Computed values

w-AlN, P substituting for Al (PAl), charge -1, spin 1/2, about Cs symmetry, nucleus: Al with 4 N at 1.87 to 1.90 Å, 5.81 Å from the atom with the most spin, mean of 2 alike / HSE06 (remark: this charge is never the stable one; rough, as it's sensitive to the k-mesh; the isotropic part lacks core polarization) / principal ²⁷Al hyperfine value (smallest in size): 6.23 MHz / principal ²⁷Al hyperfine value (middle in size): 6.52 MHz / principal ²⁷Al hyperfine value (largest in size): 7.04 MHz
sapphire (Al2O3), H–F complex (H_i–F_O), charge -1, spin 1/2, about C1 symmetry, nucleus: Al with 5 O at 1.85 to 2.13 Å, with the most spin / HSE06 (remark: this charge is never the stable one; the isotropic part lacks core polarization) / principal ²⁷Al hyperfine value (smallest in size): 927 MHz / principal ²⁷Al hyperfine value (middle in size): 929 MHz / principal ²⁷Al hyperfine value (largest in size): 1020 MHz